Calculated properties

* SrSeO4 (I41/a): r²SCAN crystal density 4.59 g/cc, E_hull (compound itself excluded from the hull) 9 meV/atom, E_coh 4.46 eV atom⁻¹ [experiment: SrSeO4 (orthorhombic): density 4.25 g/cm³ (298 K)]
* Ba2PrGaSe5 (Cmc2_1): r²SCAN+rVV10 crystal density 5.41 g/cc, E_hull (compound itself excluded from the hull) 17 meV/atom
* MnGeO4 (I41md): r²SCAN+U crystal density 5.70 g/cc, E_hull (compound itself excluded from the hull) 1 meV/atom
* SrRh6As4 (P-6m2): r²SCAN crystal density 9.58 g/cc, E_hull (compound itself excluded from the hull) 15 meV/atom, E_coh 4.85 eV atom⁻¹, DOS(E_F) 0.48 per eV per atom
* RbCu2VS4 (Ama2): r²SCAN crystal density 3.54 g/cc, E_hull (compound itself excluded from the hull) -19 meV/atom, E_coh 4.11 eV atom⁻¹
* Hf3Si (P4_2/n): r²SCAN crystal density 11.82 g/cc, E_hull (compound itself excluded from the hull) 39 meV/atom, E_coh 6.49 eV atom⁻¹, DOS(E_F) 0.78 per eV per atom
* SrMgAl (Imma): r²SCAN crystal density 2.85 g/cc, E_hull (compound itself excluded from the hull) 35 meV/atom, E_coh 2.54 eV atom⁻¹, DOS(E_F) 0.59 per eV per atom
* WMo2 (Fmmm): r²SCAN crystal density 13.22 g/cc, E_hull (compound itself excluded from the hull) 5 meV/atom, E_coh 6.41 eV atom⁻¹, DOS(E_F) 0.48 per eV per atom
* Sc4Co3Ru (P4/mmm): r²SCAN crystal density 6.03 g/cc, E_hull (compound itself excluded from the hull) 5 meV/atom, E_coh 4.94 eV atom⁻¹, DOS(E_F) 0.37 per eV per atom
* Cu2ZnSnTe3Se (P1): r²SCAN crystal density 5.90 g/cc, E_hull (compound itself excluded from the hull) 36 meV/atom, E_coh 3.05 eV atom⁻¹
* Lu3InS6 (Cmc2_1): r²SCAN+rVV10 crystal density 6.22 g/cc, E_hull (compound itself excluded from the hull) 36 meV/atom, E_coh 5.37 eV atom⁻¹
* Han purple (BaCuSi2O6) (I4/mmm): r²SCAN crystal density 4.22 g/cc, E_hull (compound itself excluded from the hull) 7 meV/atom, E_coh 5.92 eV atom⁻¹